Calculated properties

PBEsol ΔSCF on r2SCAN+rVV10 geometries predicts that a surface Si atom (bonded to 3 Si, and to Hf of the adsorbate; 0.1 Å above the adsorbate-free surface's top heavy atom) beside the adsorbed product of the step Si-H* + HfCl4 → Si-HfCl3* + HCl on Si(111), with one H on each top Si atom (coverage 0.87 per nm²) (remark: its lab check passed, but had no case like this; the product may have lower forms) has a Si 2p3/2 binding energy (referenced to the vacuum level of the adsorbate-free surface, calibrated to one measured line) of 103.92 eV and an EB(Si 2p3/2) − EB(substrate Si 2p3/2) of -0.20 eV. PBEsol ΔSCF on r2SCAN+rVV10 geometries gives a Si atom (in H4NSi; bonded to 2 H and N, and to N of the surface) of the adsorbed product of the step N-SiH2I* + NH3 → N-SiH2(NH2)* + HI (earlier: SiH2I2 binds at N-H and loses I as HI) on β-Si3N4(0001) slab terminated by 6.0 NH2 and 6.0 NH per square nanometer of surface (adsorbed at an areal density of 0.67/nm²) (remark: its lab check passed, but had no case like this; the product may have lower forms) a Si 2p3/2 binding energy (referenced to the vacuum level of the adsorbate-free surface, calibrated to one measured line) of 105.29 eV and an EB(Si 2p3/2) − EB(substrate Si 2p3/2) of 0.74 eV. HSE06 ΔSCF on r2SCAN+rVV10 geometries predicts that a surface Si atom (bonded to 2 O and C, and to I of the adsorbate; 1.8 Å below the adsorbate-free surface's top heavy atom) beside reacted HfI4 (split into HfI3 (on O) and I (on Si)) on non-crystalline SiO2 carrying 4.1 Si-CH3 terminations per nm² of surface (adsorbed at an areal density of 0.69/nm²) (remark: its lab check passed, but had no case like this; one small patch, and a learned potential made the glass; other products may be lower) has a Si 2p3/2 binding energy (referenced to the vacuum level of the adsorbate-free surface, calibrated to one measured line) of 107.23 eV and an EB(Si 2p3/2) − EB(substrate Si 2p3/2) of -0.88 eV. r2SCAN ΔSCF on r2SCAN+rVV10 geometries predicts that a surface Si atom (bonded to 4 Ni and Si, and to O of the adsorbate; 0.1 Å above the adsorbate-free surface's top heavy atom) beside intact adsorbed SOCl2 on bare NiSi(010), in the setting Pnma, whose b is the shortest axis (coverage 0.89 per nm²) (remark: its lab check passed, but had no case like this; the thin slab distorts; the surface is metastable, as it has a lower form; at best metastable, as a reacted form is lower) has a Si 2p3/2 BE (vs. EF, one-point calibration to experiment) of 100.02 eV, an EB(Si 2p3/2) − EB(substrate Si 2p3/2) of 0.46 eV, an initial-state contribution to the Si 2p3/2 core-level shift relative to the substrate peak of 0.27 eV and a final-state term of ΔEB(Si 2p3/2) relative to the substrate peak of 0.19 eV. r2SCAN ΔSCF on r2SCAN+rVV10 geometries predicts that a surface Si atom (bonded to 3 Co and Si, and to N of the adsorbate; 0.1 Å above the adsorbate-free surface's top heavy atom) beside reacted SiH3(NEt2) (split into C4H12NSi (on Co and Si) and H (on Co and Si)) on clean Si-Co-Si trilayer-terminated CoSi2(111) (adsorbed at an areal density of 0.91/nm²) (remark: its lab check passed, but had no case like this; other products may be lower) has a Si 2p3/2 BE (vs. EF, one-point calibration to experiment) of 99.52 eV, an EB(Si 2p3/2) − EB(substrate Si 2p3/2) of 0.13 eV, an initial-state contribution to the Si 2p3/2 core-level shift relative to the substrate peak of 0.16 eV and a final-state term of ΔEB(Si 2p3/2) relative to the substrate peak of -0.03 eV.